Task: estimate the hybrid DFT (HSE06) result for Li<sub>2</sub>Al<sub>3</sub>AsO<sub>8</sub> (R-3m).
Answer: Heyd–Scuseria–Ernzerhof (HSE06) bulk modulus B 161 GPa, shear modulus (HSE06) 103 GPa and modulus of elasticity (HSE06) 255 GPa

Q: What does hybrid DFT (HSE06) give for thorium nitride fluoride (R-3m)?
A: The Heyd–Scuseria–Ernzerhof (HSE06) bulk modulus B is 142 GPa, the shear modulus (HSE06) is 67 GPa and the modulus of elasticity (HSE06) is 174 GPa.